{"compound": "gaseous AlF2(NH2)", "system": "name: amidodifluoroaluminium", "method": "binary-encounter-Bethe (BEB) theory on Hartree-Fock orbitals with an ωB97M-V threshold", "remark": "this method missed its lab check", "peak total electron-impact ionisation cross-section [Å²]": 6.41}
{"compound": "non-crystalline Ga-Zn oxide of metal composition Ga:Zn = 5:1", "system": "Ga atom (bonded to 4 O; 3.39 Å from the defect) at interstitial H (charge -1; as H on metal; nearest metals Ga at 1.7 Å, Zn at 1.7 Å, Ga at 3.0 Å, Ga at 3.1 Å and Ga at 3.2 Å)", "method": "LAK on r²SCAN geometries", "remark": "such values missed their lab check; a learned potential made the glass; usually not the lowest form at this charge; includes a lasting rearrangement of the glass", "C_Q (e²qQ/h) of ⁷¹Ga [MHz]": -21.7}
{"compound": "AlN (aluminum nitride)", "space_group": "P63mc", "system": "N_i at the core of the mixed threading dislocation with b = 1/3⟨11-23⟩, 1/3⟨11-23⟩(1-100) slip system, dislocation line along [0001], lowest-energy core configuration found, 1 defect per 10.0 Å of dislocation length", "method": "HSE06 on r²SCAN geometries", "remark": "the same calculation in r2SCAN missed its lab check in Si; the core shifts or is rebuilt, so it depends on the defects' spacing; may not be converged with the cell's size", "segregation energy to the dislocation with EF at VBM + 1.35 eV, sign chosen so that positive means attraction [eV]": 4.09, "segregation energy to the dislocation with EF at VBM + 4.15 eV, sign chosen so that positive means attraction [eV]": 5.24}
{"compound": "adsorbed Mo(NH3)P(PF3)3 on β-phase Mo2N(001) with a mixed Mo–N termination", "method": "rev-vdW-DF2", "remark": "this method missed its lab check; some starts fell apart, so it may be short-lived", "energy of formation from Mo(s), HF(g), PH3(g), NH3(g) and H2(g) [eV]": -10.06}
{"compound": "H_O (one H on an O site) in amorphous In-Al-Zn oxide with In:Al:Zn = 3:1:2", "system": "H attached to both Zn (1.75 Å) and In (2.09 Å), 2.50 Å from the closest O, charge state q = -1", "method": "r²SCAN", "remark": "a learned potential made the glass; this method's wavenumbers just missed their lab check", "highest harmonic wavenumber of H [cm⁻¹]": 1118, "Bader charge of H [e]": -0.49}
{"compound": "monoclinic zirconia", "system": "As_Zr, N↑ − N↓ equivalent to 1 μB at q = 0 and 0 μB at q = -1", "method": "HSE", "remark": "one charge is never the lowest (negative U); the host also self-traps holes; such values missed their lab check", "FWHM at 0 K of the luminescence from hole capture by a centre of charge -1 [eV]": 0.47}
{"compound": "sinoite (disilicon dinitride oxide)", "system": "Co_Si, N↑ − N↓ equivalent to 4 μB at q = -1 and 3 μB at q = -2", "method": "DD-r²SCAN", "configuration-coordinate difference ΔQ between the q = -1 and q = -2 equilibrium geometries [amu^½ Å]": 1.31, "ΔR_max between charge states -1 and -2 [Å]": 0.18}
{"compound": "unsupported (110) nanosheet of 8 cation layers taken from the Pbcn polymorph of GeO2 (isostructural with α-PbO2)", "system": "clean slab, indexed to a 4.3 × 5.3 × 4.8 Å bulk cell", "method": "PBEsol on r²SCAN+rVV10 geometries", "remark": "not checked against measurements", "surface energy per unit area (mean of both faces) [J m⁻²]": 1.30, "total energy minus that of the bulk rutile (P42/mnm) phase [meV per cation]": 263.4, "ΔE_bulk of the parent crystal vs. rutile (P42/mnm) [meV per cation]": 98.0, "absolute difference in E_vac between the top and bottom surfaces [eV]": 0.00}
{"compound": "Al2O3 on Al0.25Ga0.75N(0001)", "system": "O atom (bonded to 3 Al at 1.84 to 1.86 Å; 2.7 Å from the defect's centre; 5.0 Å into the amorphous Al2O3 from the interface at the Ga face (0001) of Al0.25Ga0.75N) at an O vacancy (charge +2; 3.6 Å into the amorphous Al2O3 from the interface at the Ga face (0001) of Al0.25Ga0.75N) in a stack", "method": "HSE06 ΔSCF", "remark": "atoms' shifts narrowly missed their lab check; one small model of the interface; the glass has partly ordered; includes a wider rearrangement of the stack", "ΔEB(O 1s) relative to the same atom in the defect-free system [eV]": 1.35}
{"compound": "α-alumina", "system": "Mn_Al, q = +1, S = 3/2, approximately C3 symmetry", "method": "HSE", "net spin magnetization summed over all Al sites [electrons]": 0.03, "net spin magnetization summed over all Mn sites [electrons]": 2.94, "net spin magnetization summed over all O sites [electrons]": 0.03}
{"compound": "a 2-atom Co cluster on bare monoclinic WO3(001)", "system": "lowest form found, unreacted with the surface", "method": "r²SCAN+rVV10", "remark": "this method missed its lab check; may include a change of the surface itself; an atom lies within the surface", "binding energy per atom relative to isolated adatoms (positive = bound) [eV]": -0.48, "energy required to detach a single atom from the cluster onto the bare surface as an isolated adatom [eV]": -0.95}
{"compound": "non-crystalline In-Ga oxide of metal composition In:Ga = 1:2", "system": "O atom (bonded to 3 Ga; 3.75 Å from the defect) at interstitial H (charge -1; as a hydroxyl; nearest metals Ga at 2.4 Å, Ga at 2.6 Å, In at 2.7 Å, Ga at 2.9 Å and In at 2.9 Å)", "method": "r²SCAN", "remark": "not checked against measurements; a learned potential made the glass; metals trap two of the electrons, and in HSE06 such forms are almost never as stable as charge +1; includes a lasting rearrangement of the glass; without the cell's charged background, about 0.2 eV higher per unit of positive charge; with the core hole its sign may differ", "initial-state O 1s binding energy relative to the average for oxygen in the defect-free film [eV]": 0.61, "initial-state O 1s core-level binding energy shift relative to the same atom in the defect-free structure [eV]": 0.06}
{"compound": "Sc-Al compound ScAl", "space_group": "Pm-3m", "system": "Ni impurity, chemical-potential range limited by precipitation of the pure elements or by vacancies forming spontaneously, without other compounds as competing phases", "method": "RPBE on r²SCAN geometries", "remark": "the same calculation in r2SCAN missed its lab check; this route is in doubt", "equilibrium activation energy for diffusion by the Al vacancy mechanism, relative to its most stable site (Sc-rich limit) [eV]": 2.33, "Al-rich equilibrium activation enthalpy of diffusion via V_Al, with its most stable site as the zero of energy [eV]": 3.98}
{"compound": "ZrSiO4", "space_group": "I41/amd", "system": "P on Si's site, charge 0, spin 1/2, about Cs symmetry, nucleus: O with 1 Si at 1.61 Å and 2 Zr at 2.19 to 2.21 Å, 2.21 Å from the atom with the most spin, mean of 2 alike", "method": "PBEsol on HSE06 geometries", "remark": "this charge is never the stable one; not a gapped ground state in this method; the sign means little, as η is near 1", "oxygen-17 quadrupole coupling constant (QCC) [MHz]": -2.42}
{"compound": "gaseous Si(OH)(OEt)3", "system": "name: triethoxy(hydroxy)silane", "method": "G0W0@ωB97X-D3(BJ)//ωB97X-D3(BJ)", "ionization energy of occupied level 1, counted from the highest, degenerate levels grouped [eV]": 10.5, "ionization energy of occupied level 2, counted from the highest, degenerate levels grouped [eV]": 10.8, "ionization energy of occupied level 3, counted from the highest, degenerate levels grouped [eV]": 11.1, "ionization energy of occupied level 4, counted from the highest, degenerate levels grouped [eV]": 11.5, "ionization energy of occupied level 5, counted from the highest, degenerate levels grouped [eV]": 11.8, "ionization energy of occupied level 6, counted from the highest, degenerate levels grouped [eV]": 12.5}
{"compound": "amorphous multicomponent oxide with In, Ga and Zn cations in a mole ratio of 3:2:1", "system": "O atom (bonded to 3 In and 1 Zn; 3.62 Å from the defect) at an O vacancy (charge +2; the missing O was bonded to 1 In, 1 Ga and 1 Zn; nearest metals In at 2.2 Å, Ga at 2.5 Å, Zn at 2.7 Å, Zn at 2.7 Å and In at 3.5 Å)", "method": "LAK on r²SCAN geometries", "remark": "such values missed their lab check; a learned potential made the glass", "C_Q(¹⁷O) [MHz]": 3.43}
{"compound": "F elimination from adsorbed IrF6 to adsorbed IrF5 on Si-terminated IrSi(011) (lattice axes b < a < c) carrying 7.6 I/nm²", "system": "1.57 nm² of surface per periodic cell", "method": "harmonic transition-state theory on optB88-vdW//rev-vdW-DF2", "remark": "the same calculation in rev-vdW-DF2 missed its lab check on clean surfaces' barriers; the layer rearranges into a higher form than its reference, and a lower one may exist; may be too fast, as any rise to the separated fragments isn't counted", "log10 of the forward rate constant in s⁻¹ at 200 °C": 10.3, "log10 of the forward rate constant in s⁻¹ at 300 °C": 10.7, "log10 of the forward rate constant in s⁻¹ at 400 °C": 11.0}
{"compound": "initially clean Al(111) with 4.8 Br atoms added per nm²", "system": "recoil ejection of Br from the surface, kick along the outward normal to the Br atom, which has 1 Br-Al bond to the surface and is outermost, 0.83 nm² cell at 0 K, one trajectory after a recoil of 3.912 eV, the departing fragment being the kicked atoms with any ligands that hung on them, less any that have broken away", "method": "r²SCAN molecular dynamics", "m_sph of the departing fragment at t = 194 fs [μB]": 0.09, "m_sph of the departing fragment at t = 271.92 fs [μB]": 0.06}
{"compound": "wurtzite GaN", "space_group": "P63mc", "system": "In on Ga's site next to Si on Ga's site, charge +1, atom: Si with 4 N at 1.76 to 1.79 Å, part of the defect", "method": "r²SCAN", "Si Bader charge q (ground state) [e]": 3.04}
{"compound": "non-crystalline In-Ga oxide of metal composition In:Ga = 1:5", "system": "metal with a share of the trapped electrons at interstitial H (charge -1; with two electrons trapped on metals)", "method": "HSE06 ΔSCF on r²SCAN geometries", "remark": "not checked against measurements; a learned potential made the glass; some sites may ionize in a larger cell; some sites aren't minima in HSE06; most sites include a lasting rearrangement of the glass; most sites are probably less stable than at charge +1", "site-to-site variation (1σ) in the Ga 2p core-level shift across the 35 sites where the atom in question is Ga [eV]": 0.27}
{"compound": "Ge", "space_group": "Fd-3m", "system": "interstitial O at the perfect screw dislocation, Burgers vector 1/2⟨110⟩, line along ⟨110⟩, core structure: glide set, reconstructed with a double period, one defect per 16.1 Å of line", "method": "r²SCAN", "nearest-neighbor distance of O at the dislocation core, charge state 0 [Å]": 1.82, "Loewdin partial charge of the oxygen atom at the dislocation core, for overall defect charge 0 [e]": -0.73, "distance of the lowest-energy site from the dislocation core centre, charge state 0 [Å]": 0.3, "excess Voronoi volume, in the undecorated dislocation core, of the lowest-energy site for defect charge 0 [%]": 3.5}
{"compound": "polar orthorhombic (Pca21) ZrO2 with Al on 6.25% of the cation sites and H on 3.12% of the anion sites", "system": "stress-free, one quasi-random Zr30Al2O62H2 cell, single domain, axis 1 the long one and 3 along the polarization as counted from fluorite", "method": "r²SCAN+rVV10", "remark": "not checked against measurements", "stress-form piezoelectric constant (e33) [C/m2]": -1.99, "stress-form piezoelectric constant (e31) [C/m2]": -1.72, "stress-form piezoelectric constant (e32) [C/m2]": -1.92, "stress-form piezoelectric constant (e15) [C/m2]": -0.25, "stress-form piezoelectric constant (e24) [C/m2]": 0.76}
{"compound": "Zr at the Σ9 (221)[1-10] symmetric tilt grain boundary in fcc Rh", "system": "substituting for Rh 3.6 Å from the boundary plane, one solute atom per 0.87 nm²", "method": "r²SCAN", "remark": "this method missed its lab check", "segregation energy relative to a substitutional site in bulk Rh (negative = favorable segregation) [eV]": -0.30}
{"compound": "Mg_Ti at the (113) twin boundary in C54 TiSi2", "system": "1 solute atom per 0.72 nm², axes chosen with a < b < c", "method": "GGA-PBEsol", "remark": "not checked against measurements", "min E_seg vs. substitutional solute in bulk TiSi2 (E_seg < 0: segregation favored) [eV]": -1.33}
{"compound": "reaction Mo(CH2CHCH2)Cp(CO)2* + O* → Mo(CH2CCH2)Cp(CO)2* + OH* on Mo(321) precovered with 10.8 O per nm²", "system": "1.67 nm² of surface per periodic cell", "method": "rev-vdW-DF2", "remark": "this method missed its lab check on clean surfaces' barriers; an adsorbed state may be short-lived; it may split as it lands; the barrier may be far too high, as the path may not begin at the reactant's lowest pose", "ETS − EIS, with the reactants adsorbed separately as the initial state [eV]": 2.69}
{"compound": "diffusion of the Mo self-interstitial along the coincidence interface of tetragonal MoSi2(110) with Ti-terminated TiN(111)", "system": "4:9 lattice match, 0.1° rotation, strains of 0.9% and 0.6% in TiN", "method": "RPBE", "remark": "the same calculation in r2SCAN missed its lab check; an idealized interface; may depend on the cell's width; the defect's lowest form includes an antisite, and might come apart; a path might leave an antisite behind", "migration energy along [-111] [eV]": 1.92, "Ea for in-plane migration perpendicular to [-111] [eV]": 1.92, "lowest-direction migration energy relative to bulk [eV]": 0.66, "migration barrier in the easiest direction minus the bulk's, plus the segregation energy [eV]": -1.99}
{"compound": "bare NiAl(110)", "system": "Cl atom (bonded to W, and to Al of the surface; Cl-W 2.73 Å, Cl-surface Al 2.26 Å; one of 2 alike) of intact adsorbed WCl6, coverage 1.08 per nm²", "method": "r²SCAN ΔSCF on r²SCAN+rVV10 geometries", "remark": "not checked against measurements; partly dissociated, with a bond stretched by over 18%; may be in another magnetic state; at best metastable, as a reacted form is lower", "Cl 2p3/2 binding energy shift relative to Cl bonded to W in gas-phase WCl6 (work function of the adsorbate-free surface added) [eV]": -2.79, "Cl 2p3/2 BE shift, initial-state part (adsorbate-free surface WF added, reference: Cl bonded to W in gas-phase WCl6) [eV]": -0.55, "Cl 2p3/2 BE shift due to final-state effects, referenced to Cl bound to W in WCl6 vapor (WF of the adsorbate-free surface added to the BE) [eV]": -2.24}
{"compound": "orthorhombic Hf0.5Zr0.5O2 between W(001) electrodes with 6.0 more O per nm²", "system": "W atom (bonded to 2 O at 2.07 to 2.20 Å and 6 W at 2.52 to 3.19 Å; 2.1 Å from the defect's centre; in the electrode's outer plane that the polarization points away from) at an O vacancy (1.4 Å outside the electrode's outer plane that the polarization points away from) in a stack", "method": "r²SCAN ΔSCF", "remark": "atoms' shifts narrowly missed their lab check; one small model of the interface; the stack has a lower, rebuilt form; atoms move off their sites; the defect has rebonded away from its first site", "ΔEB(W 4f) relative to the same atom in the defect-free system [eV]": -0.11}
{"compound": "B–O bond scission via acidic hydrolysis with H3O⁺(aq) in the B(OH)2–OSi(OH)3 cluster model of borosilicate glass", "system": "associative pathway, 4 additional explicit waters, etchant concentration 1 mol/L", "method": "ωB97M-V/C-PCM//B3LYP-D4", "remark": "this method missed its lab check; probably too high, as the hydronium must stay beside the bond", "ΔG‡ at 25 °C (maximum rise in G from the reactants or any prior minimum) [kJ mol⁻¹]": 71.4, "decadic logarithm of the Eyring–Polanyi rate per bond in s⁻¹ at 25 °C with etchant at 1 mol dm⁻³": 0.3}
{"compound": "clean Ir(111)", "system": "ordered monolayer of the phosphonic acid C11H25O4P (R-PO(OH)2 → RPO3H* + ½ H2, R = 11-hydroxyundecyl)", "method": "r²SCAN+rVV10 on rev-vdW-DF2 geometries", "remark": "not checked against measurements; a thicker slab probably binds a little more strongly; a small difference, which magnifies errors", "grafting energy per additional molecule between grafting densities of 3.93 and 4.49 nm⁻² (negative = favourable) [eV]": -2.0, "grafting energy per additional molecule between grafting densities of 4.49 and 5.24 nm⁻² (negative = favourable) [eV]": -2.2}
{"compound": "orthorhombic strontium bismuth tantalate", "space_group": "Cmc21", "system": "Co_i, using elemental reference phases for the atomic chemical potentials", "method": "r²SCAN with HSE06 band edges", "remark": "a lower state may be missing; not checked against measurements", "formation energy with the Fermi level at midgap [eV]": 0.08, "favoured charge state with the Fermi energy at the middle of the band gap [e]": 3}
{"compound": "AbBcBbA BcCaCcB-stacked bilayer MoSi2N4 with parallel layer orientation", "system": "in-plane lattice strained -4% along both axes, site letters run upward, cations lowercase and anions uppercase", "method": "rev-vdW-DF2 with spin-orbit coupling", "remark": "not checked against measurements", "site-averaged interlayer electrostatic potential difference φ_upper − φ_lower [mV]": 82.8}